{"compound": "hcp Os twin boundary with twin plane (213̄2)", "method": "PBEsol with spin–orbit coupling + Landauer transport", "remark": "the same calculation in r2SCAN missed its lab check", "RA product [fΩ m²]": 1.08, "⟨R⟩, average electron reflection probability [%]": 57.3, "Landauer conductance divided by cross-sectional area [×10¹⁵ S/m²]": 0.5318}